DFT results

1. Ca$_2$AlVO$_6$ in C2/m, no. 12: r2SCAN nearest-neighbour V–O distance 1.87 Å, nearest-neighbour Al–O distance 1.89 Å, nearest-neighbour Ca–O distance 2.34 Å